Computed values

Task: estimate the r2SCAN meta-GGA result for the (110) surface of Ru3GeSi2 in P4/mmm, no. 123 (6.2 Å thick film).
Answer: surface formation energy 1.6 J m⁻²

Task: estimate the r2SCAN meta-GGA result for the (10-10) surface of HfAu2Al in P6_3/mmc, no. 194 (7.6 Å thick film).
Answer: surface formation energy 1.7 J m⁻²

Q: What does DFT (PBEsol) give for the (100) surface of CsHgBrI2 in P2_1/m, no. 11 (7.8 Å thick film)?
A: The surface formation energy is 0.1 J m⁻².

Task: estimate the PET-OMat-S (machine-learned potential) result for the (100) surface of Li4OBr2 in I4/mmm, no. 139 (3.9 Å thick film).
Answer: surface formation energy 0.3 J m⁻²

Task: estimate the DFT (PBEsol) result for the (001) surface of B27 iron monoboride (5.9 Å thick film).
Answer: surface formation energy 3.2 J m⁻²

Task: estimate the HSE06 hybrid DFT result for the (10-10) surface of Hf6GaSb2 in P-62m, no. 189 (6.5 Å thick film) (remark: doubtful: it includes the strain energy of another functional's geometry).
Answer: surface formation energy 1.7 J m⁻²

Q: What does DFT-LDA give for the (010) surface of NaSr3Sb2H in Immm, no. 71 (12.2 Å thick film) (remark: doubtful: it includes the strain energy of another functional's geometry)?
A: The surface formation energy is 0.8 J m⁻².

Task: estimate the HISS result for the (10-10) surface of MgPt2Ga in P6_3/mmc, no. 194 (11.0 Å thick film) (remark: doubtful: it includes the strain energy of another functional's geometry).
Answer: surface formation energy 1.7 J m⁻²

Q: What does HSE06 hybrid DFT give for the (110) surface of AuCu in Pm-3m (6.5 Å film) (remark: doubtful: it includes the strain energy of another functional's geometry)?
A: The surface formation energy is 1.0 J m⁻².

Task: estimate the DFT (PBEsol) result for the (11-20) surface of YCr2O6 in P-31m, no. 162 (9.8 Å thick film).
Answer: surface formation energy 0.5 J m⁻²

Task: estimate the r2SCAN meta-GGA result for the (11-20) surface of Ga2Al2NP3 in R3m, no. 160 (3.7 Å thick film).
Answer: surface formation energy 0.5 J m⁻²

Task: estimate the r2SCAN meta-GGA result for the (100) surface of CeRh2Sn2 in P4/nmm, no. 129 (4.4 Å thick film) (remark: doubtful: it includes the strain energy of another functional's geometry).
Answer: surface formation energy 0.9 J m⁻²